crystal	case	theory	remark	result
Ga vacancy with added H near the interface of amorphous SiO2 on amorphous InGaZnO4 (model 2)	2.4 Å into the amorphous InGaZnO4 from interface 1	HISS	one site in one model; a metastable level in HSE06; the glass itself may hold the carrier; the defect moves or rebonds away from this site; includes a wider rearrangement of the stack; its depth differs with its charge; the same calculation in HSE06 missed its lab check	E(0/-1) − EV, with EV of amorphous InGaZnO4 2.97 eV
Al_Ga with added F near the a-Al2O3/a-InGaZnO4 interface	0.4 Å into the amorphous InGaZnO4 from interface 1	TASK	one site in one model; a metastable level in HSE06; includes a wider rearrangement of the stack; the same calculation in HSE06 missed its lab check	E(+2/+1) − EV, with EV of amorphous InGaZnO4 1.07 eV; E(+1/0) − EV, with EV of amorphous InGaZnO4 1.13 eV
interstitial H near the a-HfO2/a-InGaZnO4 interface	0.3 Å into the amorphous HfO2 from interface 1, bonded to 1 O at charge +1, bonded to 1 In + 1 Zn at charge -1	TASK	one site in one model; a metastable level in HSE06; its depth differs with its charge; the same calculation in HSE06 missed its lab check	E(0/-1) − EV, with EV of amorphous InGaZnO4 0.25 eV